compound, space group, method, E_form [eV per atom]
K2NiO2, I4/mmm, PBE, -1.17
NbWNi2B2, Pmn21, PBE, -0.49